Simulation summary

Task: estimate the DFT (PBEsol) result for beta-tin Si [I41/amd] (+3% uniaxial strain along [110]) (remark: doubtful).
Answer: E_strained − E_unstrained 6.705 meV per atom

Task: estimate the MACE-MPA-0 (machine-learned potential) result for FePd [R-3m] (-1% biaxial strain in the (0001) plane).
Answer: E_strained − E_unstrained 3.122 meV per atom and average of the two in-plane principal stresses (tension taken as positive) -3.649 GPa

Task: estimate the rigid-ion Morse (force field) result for 2H-CuScO2 [P63/mmc] (-3% biaxial strain in the (0001) plane, other dimensions held).
Answer: E_strained − E_unstrained 22.97 meV per atom and average of the two in-plane principal stresses (tension taken as positive) -10.35 GPa

Task: estimate the MACE-MPA-0 (machine-learned potential) result for a nanosheet of FeScCl6 (+1% biaxial strain in its plane).
Answer: E_strained − E_unstrained 0.762 meV per atom and mean in-plane 2D stress (positive = tensile) 0.271 N/m

Q: What does r2SCAN meta-GGA give for AlCuCl4 [P2/m] (+2.4% uniaxial strain along [100], other dimensions held) (remark: doubtful: it includes the strain energy of another functional's geometry)?
A: The E_strained − E_unstrained is -2.005 meV per atom.

Task: estimate the SevenNet-l3i5 (machine-learned potential) result for TaCaO3 [Pm-3m] (+1.5% uniaxial strain along [110], other dimensions held).
Answer: E_strained − E_unstrained 2.388 meV per atom and σ_uniaxial (tensile > 0) 3.876 GPa

Q: What does PET-MAD-S 1.6 (machine-learned potential) give for Pb4AuPd [I422] (-1.2% biaxial strain in the (001) plane)?
A: The E_strained − E_unstrained is 1.408 meV per atom and the average of the two in-plane principal stresses (tension taken as positive) is -0.758 GPa.

Task: estimate the MEAM (force field) result for B2 CoFe [Pm-3m] (+0.8% uniaxial strain along [001]).
Answer: E_strained − E_unstrained 0.189 meV per atom and σ_uniaxial (tensile > 0) 0.642 GPa

Task: estimate the DFT (PBEsol) result for MgBaLi4Si2 [Pmm2] (-3.6% biaxial strain in the (100) plane, other dimensions held).
Answer: E_strained − E_unstrained 14.40 meV per atom and average of the two in-plane principal stresses (tension taken as positive) -3.225 GPa

Task: estimate the GFN1-xTB (tight binding) result for GaInN2 [P3m1] (+4.5% shear strain between [11-20] and [1-100]).
Answer: E_strained − E_unstrained 3.564 meV per atom and shear stress 1.740 GPa

Task: estimate the PET-MAD-S 1.6 (machine-learned potential) result for SnGe5N8 [F-43m] (+1.6% uniaxial strain along [001]).
Answer: E_strained − E_unstrained 1.793 meV per atom and σ_uniaxial (tensile > 0) 3.455 GPa

Q: What does PET-OMat-S (machine-learned potential) give for Rh4CuCoO8 [F-43m] (-0.75% uniaxial strain along [001])?
A: The E_strained − E_unstrained is 0.237 meV per atom and the σ_uniaxial (tensile > 0) is -0.834 GPa.

Task: estimate the GFN1-xTB (tight binding) result for Al3P2As [P-3m1] (+1% biaxial strain in the (0001) plane).
Answer: E_strained − E_unstrained 1.300 meV per atom and average of the two in-plane principal stresses (tension taken as positive) 1.226 GPa

Task: estimate the DFT (PBEsol) result for HfCuNaSe3 [Pnma] (+1.2% uniaxial strain along [001]).
Answer: E_strained − E_unstrained 0.811 meV per atom and σ_uniaxial (tensile > 0) 1.037 GPa

Task: estimate the r2SCAN meta-GGA result for GaInPAs [R3m] (+3.6% biaxial strain in the (0001) plane, other dimensions held).
Answer: E_strained − E_unstrained 30.26 meV per atom and average of the two in-plane principal stresses (tension taken as positive) 5.096 GPa

Q: What does DFT (PBEsol) give for GeSiO4 [Cmmm] (+1% biaxial strain in the (100) plane)?
A: The E_strained − E_unstrained is 3.304 meV per atom and the average of the two in-plane principal stresses (tension taken as positive) is 6.544 GPa.

Q: What does PET-OMat-S (machine-learned potential) give for GaScN2 [R-3m] (+1% biaxial strain in the (0001) plane, other dimensions held)?
A: The E_strained − E_unstrained is 3.360 meV per atom and the average of the two in-plane principal stresses (tension taken as positive) is 4.970 GPa.

Q: What does PET-OMAD-S (machine-learned potential) give for TiZrBa2O6 [P4/mmm] (-0.5% biaxial strain in the (110) plane)?
A: The E_strained − E_unstrained is 0.714 meV per atom and the average of the two in-plane principal stresses (tension taken as positive) is -1.709 GPa.

Q: What does DFT (PBE) give for Zn2Cd3MgO6 [Cm] (+0.8% biaxial strain in the (001) plane)?
A: The E_strained − E_unstrained is 0.734 meV per atom and the average of the two in-plane principal stresses (tension taken as positive) is 1.070 GPa.

Task: estimate the DFT (PBEsol) result for CsKHfF6 [P3m1] (+2.4% biaxial strain in the (0001) plane, other dimensions held).
Answer: E_strained − E_unstrained 2.012 meV per atom and average of the two in-plane principal stresses (tension taken as positive) 1.217 GPa

Task: estimate the PET-OMat-S+D3(BJ) (machine-learned potential) result for SnZnCu2Se4 [I-42m] (-1.5% biaxial strain in the (100) plane).
Answer: E_strained − E_unstrained 2.075 meV per atom and average of the two in-plane principal stresses (tension taken as positive) -0.970 GPa

Q: What does SevenNet-0+D3(BJ) (machine-learned potential) give for WSeTe [P-3m1] (-1% biaxial strain in the (0001) plane)?
A: The E_strained − E_unstrained is 2.239 meV per atom and the average of the two in-plane principal stresses (tension taken as positive) is -1.606 GPa.

Task: estimate the DFT-LDA result for thiospinel Ti2CuS4 (+1% biaxial strain in the (001) plane).
Answer: E_strained − E_unstrained 1.651 meV per atom and average of the two in-plane principal stresses (tension taken as positive) 1.500 GPa

Task: estimate the DFT (PBE) result for BiLi2AsF12 [P-1] (+0.8% biaxial strain in the (001) plane).
Answer: E_strained − E_unstrained 0.190 meV per atom and average of the two in-plane principal stresses (tension taken as positive) 0.260 GPa